Computed values

[RPBE] LaCu2Si2 in No. 139 (remark: not checked against measurements): total Fermi surface area, summed over both spins = 18.9 Å⁻², vF (Fermi-surface average) = 7.40 ×10⁵ m/s, g(EF), electronic density of states per atom at the Fermi level = 0.290 states/(eV atom)